First-principles data

ZnMnWO6 (P42nm)
functional: r2SCAN+U
V<sub>zz</sub> at the Zn nucleus: 1.11 ×10²¹ V/m²
EFG asymmetry (Zn): 0.57
abs(C<sub>Q</sub>) for Zn: 3.26 MHz
highest nuclear quadrupole resonance frequency of zinc: 0.926 MHz
V<sub>zz</sub> at the Mn nucleus: -0.46 ×10²¹ V/m²
EFG asymmetry (Mn): 0.36

La<sub>2</sub>Ni<sub>4</sub>Ge<sub>3</sub>Sb (P-4m2, No. 115)
functional: r²SCAN
V<sub>zz</sub> at the La nucleus: 4.59 ×10²¹ V/m²
EFG asymmetry (La): 0.30
abs(C<sub>Q</sub>) for La: 22.9 MHz
highest nuclear quadrupole resonance frequency of lanthanum: 4.86 MHz
V<sub>zz</sub> at the Sb nucleus: -20.2 ×10²¹ V/m²
EFG asymmetry (Sb): 0.00

CaNi<sub>3</sub>ZnC (P6/mmm, No. 191)
functional: r²SCAN
V<sub>zz</sub> at the Ni nucleus: -2.17 ×10²¹ V/m²
EFG asymmetry (Ni): 0.63
abs(C<sub>Q</sub>) for Ni: 8.48 MHz
highest nuclear quadrupole resonance frequency of nickel: 4.52 MHz
V<sub>zz</sub> at the Zn nucleus: -6.73 ×10²¹ V/m²
EFG asymmetry (Zn): 0.00

BaYCuCoO<sub>5</sub> (P4mm, No. 99)
functional: r2SCAN+U
V<sub>zz</sub> at the Ba nucleus: 6.51 ×10²¹ V/m²
EFG asymmetry (Ba): 0.00
abs(C<sub>Q</sub>) for Ba: 37.2 MHz
highest nuclear quadrupole resonance frequency of barium: 18.6 MHz
V<sub>zz</sub> at the Y nucleus: -1.52 ×10²¹ V/m²
EFG asymmetry (Y): 0.00

InVO<sub>2</sub>(SeO<sub>3</sub>)<sub>2</sub> (Pm, No. 6)
functional: r²SCAN
V<sub>zz</sub> at the In nucleus: 7.60 ×10²¹ V/m²
EFG asymmetry (In): 0.75
abs(C<sub>Q</sub>) for In: 142 MHz
highest nuclear quadrupole resonance frequency of indium: 22.5 MHz
V<sub>zz</sub> at the V nucleus: -6.71 ×10²¹ V/m²
EFG asymmetry (V): 0.69

lutetium oxychloride (LuOCl) (R-3m, No. 166)
functional: r2SCAN+rVV10
V<sub>zz</sub> at the Lu nucleus: 4.61 ×10²¹ V/m²
EFG asymmetry (Lu): 0.00
abs(C<sub>Q</sub>) for Lu: 389 MHz
highest nuclear quadrupole resonance frequency of lutetium: 83.4 MHz
V<sub>zz</sub> at the O nucleus: -1.63 ×10²¹ V/m²
EFG asymmetry (O): 0.00

C6H20CuMnO16 (P-1)
functional: r2SCAN+U+rVV10
V<sub>zz</sub> at the Cu nucleus: -16.2 ×10²¹ V/m²
EFG asymmetry (Cu): 0.12
abs(C<sub>Q</sub>) for Cu: 86.0 MHz
highest nuclear quadrupole resonance frequency of copper: 43.1 MHz
V<sub>zz</sub> at the Mn nucleus: 2.25 ×10²¹ V/m²
EFG asymmetry (Mn): 0.74

La<sub>2</sub>Pd<sub>2</sub>Al<sub>3</sub> (C2/m, No. 12)
functional: r²SCAN
V<sub>zz</sub> at the La nucleus: 17.7 ×10²¹ V/m²
EFG asymmetry (La): 0.97
abs(C<sub>Q</sub>) for La: 88.0 MHz
highest nuclear quadrupole resonance frequency of lanthanum: 16.9 MHz
V<sub>zz</sub> at the Pd nucleus: 5.87 ×10²¹ V/m²
EFG asymmetry (Pd): 0.59

PtTi<sub>3</sub>Te<sub>6</sub> (R-3, No. 148)
functional: r²SCAN
V<sub>zz</sub> at the Te nucleus: 23.2 ×10²¹ V/m²
EFG asymmetry (Te): 0.13

VNi15Ge4 (P4/mmm)
functional: r²SCAN
V<sub>zz</sub> at the V nucleus: 1.65 ×10²¹ V/m²
EFG asymmetry (V): 0.00
abs(C<sub>Q</sub>) for V: 2.07 MHz
highest nuclear quadrupole resonance frequency of vanadium: 0.443 MHz

C28H28CuN14 (P-1)
functional: r2SCAN+rVV10
V<sub>zz</sub> at the Cu nucleus: -11.1 ×10²¹ V/m²
EFG asymmetry (Cu): 0.03
abs(C<sub>Q</sub>) for Cu: 58.9 MHz
highest nuclear quadrupole resonance frequency of copper: 29.5 MHz

C3H8AgN5O2 (P2_1)
functional: r2SCAN+rVV10
V<sub>zz</sub> at the Ag nucleus: -24.8 ×10²¹ V/m²
EFG asymmetry (Ag): 0.28